Computed values

(101)-oriented anatase-phase TiO<sub>2</sub> with HF adsorbed on its previously bare surface at an areal density of 2.6 nm⁻², periodic surface cell, 1.16 nm² in area
functional: r2SCAN+rVV10
remark: from a provisional projection
mean F-Ti ICOHP (added F bonded to 1 Ti): -5.82 eV
mean F-Ti bond order ICOBI (added F bonded to 1 Ti): 0.85